Calculated properties

| Formula | Space group | System | measured | Method | Result |
|---|---|---|---|---|---|
| monoclinic Ba2Ca5 | C2/m | - | - | DFT (PBEsol) | cell length a 13.22 Å; b lattice parameter 3.980 Å; cell parameter along the c axis 12.08 Å; density ρ 2.495 g/cc; nearest-neighbor distance averaged over all atoms 3.863 Å; conventional unit-cell parameter β 95.97 ° |
| trigonal GaIn2SeTe2 | P3m1 | - | - | r2SCAN meta-GGA | cell length a 4.253 Å; cell parameter along the c axis 10.40 Å |
| orthorhombic Cd2S3TeZn2 | Pmm2 | - | - | DFT (PBE) | cell length a 4.119 Å; b lattice parameter 4.166 Å; cell parameter along the c axis 11.76 Å |
| monoclinic PtS2Se2Sn | C2/m | - | - | PBE+D3(BJ) | cell length a 12.21 Å; b lattice parameter 3.731 Å; cell parameter along the c axis 6.416 Å; density ρ 7.009 g/cc; nearest-neighbor distance averaged over all atoms 2.472 Å; conventional unit-cell parameter β 119.7 ° |
| trigonal MoSe2Te2W | P3m1 | - | - | r2SCAN+D3(BJ) | cell length a 3.417 Å; cell parameter along the c axis 13.60 Å |
| D03 LaMg3 | - | - | a = 7.48 Å (BiF3 type (D03)) | DFT (PBEsol) | cell length a 7.426 Å; density ρ 3.436 g/cc; nearest-neighbor distance averaged over all atoms 3.215 Å; mean bond length at the Mg site for 8-fold coordination 3.215 Å |
| cubic BaO3Ti | Pm-3m | - | a = 4 Å (cubic perovskite, high-temperature paraelectric phase), density 6.02 g/cm³ (cubic) | DFT (PBEsol) | cell length a 3.973 Å; density ρ 6.176 g/cc; nearest-neighbor distance averaged over all atoms 2.151 Å; mean bond length at the Ti site for 6-fold coordination 1.986 Å |
| CSi5 | C2/m | As substituting for C, 1 in 6 | - | DFT (PBE) | cell length a 6.279 Å; b lattice parameter 10.99 Å; cell parameter along the c axis 6.263 Å; average distance from the dopant atom to the nearest neighboring atom 2.146 Å; volumetric strain based on volume per atom 4.156 % |